{"formula": "tetragonal LuO6Pb2V", "sg": "P4/mmm, #123", "xc": "CHGNet 0.3.0 (machine-learned potential)", "mean atomic volume [Å^3/atom]": 14}